Calculated properties

crystal & space group & system & method & result \\
\hline
CaCu$_{2}$Se$_{2}$ & P$\bar{3}$m1 & - & DFT-r2SCAN & E$_{form}$ -0.97 eV/atom \\
GeSi5 & Imm2 & -1.5% uniaxial strain along [010] & DFT-r2SCAN & lattice parameter a 3.875 Å; b-axis lattice constant 11.44 Å; lattice parameter c 5.499 Å; D$_{calc}$ 2.904 g/cm³; average nearest-neighbor distance 2.349 Å; shortest center-to-vertex distance in the Ge coordination polyhedron 2.390 Å \\
GaMn & Pm$\bar{3}$m & - & DFT-r2SCAN & D$_{calc}$ 7.267 g/cm³; average nearest-neighbor distance 2.645 Å; lattice parameter a 3.054 Å; ⟨d⟩ from the Mn site to its 8 NNs 2.645 Å \\
Ca$_{2}$SnTe$_{3}$ & P$\bar{3}$m1 & - & DFT-HSE06 & atomic volume 32.7 Å³ per atom \\